Simulation summary

With HISS, we obtain for a regular Si-O bond near the interface of amorphous HfO2 on amorphous SiO2 (1.3 Å into the amorphous SiO2 from interface 1, total charge 0, reaction: Si-O + HF → Si-F + H-O) (remark: one path at one site in one model; an end point may not be fully relaxed; not checked against measurements) an energy of the final state with respect to the neutral site plus free HF of 1.28 eV.
With HISS, we obtain for a regular Si-Si bond near the interface of SiO2 on Si0.5Ge0.5(001) strained to Si (1.6 Å into the Si0.5Ge0.5 from interface 1, total charge 0, reaction: Si-Si + HF → Si-F + H-Si) (remark: one path at one site in one model; the products have a lower arrangement; not checked against measurements) an energy of the final state with respect to the neutral site plus free HF of 0.11 eV.
With r²SCAN, we obtain for host Hf-O bond close to the interface of an amorphous HfO2 film on amorphous InGa3Zn2O8 (1.6 Å into the amorphous HfO2 from interface 2, total charge 0, reaction: Hf-O + HF → Hf-F + H-O) (remark: one path at one site in one model; not checked against measurements) an energy of the final state with respect to the neutral site plus free HF of -0.51 eV.